Compound, Space group, System, Theory, Remark, Result
MgO, Fm-3m, "Vac_Mg–Ga_Mg complex, charge +1, spin 1, about C2v symmetry, nucleus: Mg with 6 O at 2.04 to 2.15 Å, 2.15 Å from the atom with the most spin, mean of 4 alike", HSE06, the isotropic part lacks core polarization, isotropic part of the ²⁵Mg hyperfine tensor 1.15 MHz; anisotropic ²⁵Mg hyperfine coupling constant b (A∥ = a + 2b) -0.11 MHz
HfZrO4, Pc, "W_Hf–Al_Zr complex, polar orthorhombic phase, Hf and Zr in alternate (001) planes, charge -1, spin 1, about C1 symmetry, nucleus: Hf with 7 O at 2.05 to 2.24 Å, 3.46 Å from the atom with the most spin", r²SCAN on HSE06 geometries, -, ∫(ρ↑ − ρ↓) dV over the atom's Voronoi cell 0.004 electrons
periodic (101) heterostructure of rutile-structured TiO2 and ZrO2, -, "repeated bilayer of 3 and 1 cation planes, free of stress, P21/c structure, ideal rutile basis, constant-strain monodomain values at 0 K", r²SCAN+rVV10 with PBEsol's Born charges and ε∞, this method missed its lab check; the rutile cell can't hold a distortion that may lower it; undoped rutile TiO2 comes out much too soft, average static permittivity ⟨εs⟩ 223; out-of-plane static relative permittivity 132; static εr (E ∥ a) 160; static relative permittivity along the b axis 311; static relative permittivity along the c axis 197
"SiH3(NMe2) adsorbed on hydroxylated tetragonal SrTiO3(001), SrO-ended, with 3.3 OH that bridge two Sr and 3.3 lattice OH per nm²", -, "undissociated, 0.83 molecules/nm²", RPBE-D3//r²SCAN+rVV10, "not checked against measurements; the real surface's reconstruction is left out; the surface is metastable, as it has a lower form; a bond of the surface opens", adsorption energy (negative if bound) -1.06 eV
the gas-phase abstraction Pt(CH3)2(cod) + Br → Pt(CH2)(CH3)(cod) + HBr, -, "cod: 1,5-cyclooctadiene", PW6B95-D3(BJ)//ωB97X-D3(BJ), the same calculation in ωB97M-V missed its lab check on transition metals' reaction enthalpies, enthalpy of reaction at 298 K 39.1 kJ/mol
amorphous Ga-Zn-O with Ga:Zn = 2:1, -, "O atom (neighbours Ga at 1.86 Å (which has 4 O), Ga at 1.87 Å (4 O), Ga at 1.91 Å (4 O)), quenched, defect-free, sample ID 7, 1 eV broadening applied, energy calibrant: measured ZnO peak", r²SCAN with a full core hole, not checked against measurements; a learned potential made the glass, O K-edge XAS peak cross-section (1st of 2 peaks) 1.26 Mb; oxygen K-edge photoabsorption cross section at peak 2 of 2 0.56 Mb
the gas-phase ion-pair formation e⁻ + In(NMe2)3 → In(NMe2)2⁻ + NMe2⁺ (rearranged) + e⁻, -, -, B2GP-PLYP-D3(BJ)//ωB97X-D3(BJ), not checked against measurements, thermodynamic threshold (T = 0 K) 6.07 eV
N on O's site with added H near the interface of amorphous Al2O3 on β-Ga2O3(-201), -, 3.3 Å into β-Ga2O3 from interface 1, HSE06, one site in one model; the passivant doesn't stay bonded at the defect, "total spin moment in charge state +3 1 Bohr magnetons; Hirshfeld spin moment of the N atom carrying the most spin, charge state +3 0.61 Bohr magnetons"
clean (110)-oriented AlSb surface, -, "reaction SiH4(g) → SiH3* + H* (dissociative adsorption; SiH3 goes to the Sb atom and H to the Al atom) at two bonded surface atoms (bare Al and bare Sb), cell cross-section 1.61 nm² parallel to the surface", r²SCAN+rVV10, -, q_Bader of the reacting Sb atom at the TS -1.46 e; q_Bader of the reacting Al atom at the TS 1.86 e; q_Bader of the reacting Si atom at the TS 2.40 e; q_Bader of the reacting H atom at the TS -0.77 e
cluster of 6 Re atoms on the bare GaAs(110) surface, -, without surface reaction, r²SCAN+rVV10, "this method missed its lab check; may include a change of the surface itself; a larger cell may hold a lower, longer shape; rests on an intact structure that is metastable against reacting with the surface; the flat form isn't level", energy difference between heaped or upright and flat-lying structures (former minus latter) -2.35 eV
gas-phase abstraction SiH(N(CH3)2)3 + O → SiH(N(CH2)(CH3))(N(CH3)2)2 + OH, -, -, PW6B95-D3(BJ)//ωB97X-D3(BJ), the same calculation in ωB97M-V missed its lab check on activation energies, "Δ‡H at 298 K (triplet PES, referenced to separated reactants) -20.4 kJ/mol"
wurtzite ZnO, P63mc, "Pd on Zn's site, charge +2, spin 1, about C3v symmetry, nucleus: O with 3 Zn at 2.00 to 2.01 Å and 1 Pd at 2.01 Å, 2.01 Å from the atom with the most spin", HSE06, -, ¹⁷O principal hyperfine coupling constant (smallest in magnitude) -2.27 MHz; ¹⁷O A-tensor eigenvalue of intermediate magnitude -2.27 MHz; oxygen-17 hyperfine interaction tensor eigenvalue farthest from zero 2.93 MHz; core contribution to the ¹⁷O Fermi contact term -1.38 MHz
the reaction CH3CH(CH3)OH* → CH3CH(CH3)O* + H* on Ru(0001) precovered with 4.9 C2H5 per nm², -, 1.02 nm² cell, harmonic transition-state theory on RPBE//rev-vdW-DF2, "the layer has a lower arrangement that the search missed; the search may have missed a lower arrangement of the layer; may be too fast, as any rise to the separated fragments isn't counted; the reactant is unbound in this method, so this means little", log10 of the forward rate coefficient in s⁻¹ at 200 °C 6.9; log10 of the forward rate coefficient in s⁻¹ at 300 °C 7.9; log10 of the forward rate coefficient in s⁻¹ at 400 °C 8.7
4H-SiC, P63mc, "Be_Si–Be_Si complex, global-minimum configuration found for each charge state", HSE06, it may have changed its form; not checked against measurements, thermodynamic transition level ε(0/-1) relative to the valence band maximum under -2% biaxial strain in the (001) plane 0.361 eV; thermodynamic transition level ε(0/-1) relative to the valence band maximum under +2% biaxial strain in the (001) plane 0.208 eV
reaction Ni(iPr-dad)2(g) + 4 H2(g) → Ni(s) + 2 CH3CHCH2(g) + 4 HCN(g) + 6 CH4(g), -, "iPr-dad: 1,4-diisopropyl-1,4-diazabutadiene", ωB97M-V with measured sublimation enthalpies, this method missed its lab check, ΔrH(298 K) 1.01 eV
reaction Pt(CH3)2(CO)2(g) → Pt(s) + 3/2 C(s) + CO2(g) + 3/2 CH4(g), -, -, rev-vdW-DF2, "this method missed its lab check, putting depositions too far uphill", "ΔE_elec of reaction -2.82 eV; ΔrG at 200 °C, pi = 1 bar for every gas -3.36 eV; ΔrG at 300 °C, pi = 1 bar for every gas -3.47 eV; ΔrG at 400 °C, pi = 1 bar for every gas -3.57 eV"
Al7BN8, Cm, "Re on B's site, an ordered alloy", DD-RSH-CAM, -, "E_ZPL (electron capture, initial charge +2) 3.33 eV; relaxation energy for electron capture in charge state +2 0.79 eV; avg. phonon energy (e⁻ capture at q = +2) 91 meV; lower limit on the Huang–Rhys factor for electron capture by a center of charge +2 8.7; classical barrier for nonradiative electron capture in the +2 charge state 2.04 eV; peak emission energy Eem for electron capture at charge +2 (if radiative) 2.54 eV"
single W adatom on 1 ML pseudomorphic Mo/Ta(110), -, -, RPBE, the same calculation in r2SCAN+rVV10 missed its lab check on metal adatoms; the added element's arrangement is assumed, atomic adsorption energy with respect to the isolated atom (negative means binding) -5.922 eV
"antipolar o-HfO2 (011) film (Pbca, freestanding, 8 cation layers thick)", -, "indexed in a 10.0 × 5.2 × 5.0 Å basis, double-sided H2O adsorption, 6 per side per 72 Å² cell", r²SCAN+rVV10, not checked against measurements, "surface stress fxx (x along the 7.25 Å cell edge, tensile > 0) 1.66 N/m; surface stress f⊥ (perpendicular to the 7.25 Å cell edge, positive for tension) -0.50 N/m; absolute in-plane shear surface stress parallel to the 7.25 Å cell edge 0.31 N/m"
beta-Si3N4, -, "Hf_Si–Ge_Si complex, total magnetic moment 1 μB for q = -1 and 0 μB for q = -2, metastable configuration at q = -2", HISS, "one charge is never the lowest (negative U); such barriers missed their lab check, and real ones can be far lower", "classical thermal barrier for electron capture from the 1D configuration-coordinate model, starting charge state -1 0.05 eV; non-radiative electron-capture barrier by Marcus theory, starting from charge state -1 0.06 eV"
pristine TiN(100), -, "surface Ti atom (bonded to 5 N, and to N of the adsorbate; level with the adsorbate-free surface's top heavy atom) beside the adsorbed product of the step SiH3(NSi2H6) → SiH3* + NSi2H6*, surface coverage 0.86 nm⁻²", r²SCAN on r²SCAN+rVV10 geometries, the program warned about the relaxation's electronic state; the product may have lower forms, ground-state Bader charge of Ti 1.89 e; Bader charge of Ti with the core hole (hole charge included) 1.50 e
cyclo[CCCH2CHCHCHCHCH] adsorbed on Al/Cu-terminated θ-CuAl2(101), -, -, rev-vdW-DF2, this method missed its lab check, reaction energy of formation from gaseous CH4 and gaseous H2 9.30 eV
bare Mo(110), -, "ordered monolayer of the carboxylic acid C12H25NO2 (R-COOH → RCOO* + ½ H2, R = 11-aminoundecyl), 3.58 molecules per nm², 1 per cell", rev-vdW-DF2, not checked against measurements, Φ_bare 4.86 eV
the gas-phase protolysis SiH2(CH3)(N(CH3)2) + H2 → SiH3N(CH3)2 + CH4, -, -, PW6B95-D3(BJ)//ωB97X-D3(BJ), the same calculation in ωB97M-V missed its lab check on activation energies, "ΔH‡ (298 K, singlet path, vs. separated reactants) 263.9 kJ/mol"